crystal & space group & system & method & remark & result \\
\hline
Tl3NSe2S & Cm & - & DFT-PBE & doubtful: the gap is so narrow that the bands may be inverted & orientationally averaged effective hole mass (harmonic average) 1.202 m0 \\
rhombohedral NiClI & R3m & - & LDA (VWN)+U & - & orientationally averaged effective hole mass (harmonic average) 0.523 m0; largest local spin magnetic moment μ_spin 1.599 μ_B \\
tetragonal HfZrTi2O8 & P422 & - & PBEsol+U & doubtful & orientationally averaged effective hole mass (harmonic average) 2.435 m0 \\
monoclinic HfPt2Se6 & C2/m & - & DFT-PBE & doubtful: the gap is so narrow that the bands may be inverted & orientationally averaged effective hole mass (harmonic average) 0.378 m0 \\
cubic ordered Cs0.875K0.125F & Fm-3m & - & DFT-r2SCAN & doubtful & orientationally averaged effective hole mass (harmonic average) 1.911 m0 \\
Sn3ZnO4 & Pmm2 & sheet, 2 layers & DFT-r2SCAN & - & orientationally averaged effective hole mass (harmonic average) 0.662 m0 \\
2H-cadmium diiodide & - & - & DFT (LDA) & - & orientationally averaged effective hole mass (harmonic average) 0.659 m0 \\
trigonal Pb3S2Se & P-3m1 & - & PW91 & doubtful: the gap is so narrow that the bands may be inverted & orientationally averaged effective hole mass (harmonic average) 0.104 m0 \\
AgSbBr4 & P2/m & - & PBE+D3(BJ) & doubtful & orientationally averaged effective hole mass (harmonic average) 1.470 m0 \\
monoclinic GaAuS3 & Cc & - & DFT-PBEsol & doubtful & orientationally averaged effective hole mass (harmonic average) 1.053 m0 \\
cubic Cs2MnH6 & Fm-3m & - & DFT-PBEsol & - & orientationally averaged effective hole mass (harmonic average) 1.599 m0 \\
rhombohedral Be3ZnSSe3 & R3m & - & r2SCAN+rVV10 & - & orientationally averaged effective hole mass (harmonic average) 0.410 m0 \\
monoclinic Hf2ZrSSe5 & Cm & - & DFT (LDA) & - & orientationally averaged effective hole mass (harmonic average) 0.540 m0 \\
rhombohedral In2GaAlO6 & R3 & - & PBE+D3(BJ) & - & orientationally averaged effective hole mass (harmonic average) 1.715 m0 \\
MgZnSi2O6 & R3 & - & DFT (LDA) & doubtful & orientationally averaged effective hole mass (harmonic average) 2.788 m0 \\
tetragonal BaPbTi2O6 & I4mm & - & PBE+U & doubtful & orientationally averaged effective hole mass (harmonic average) 1.380 m0 \\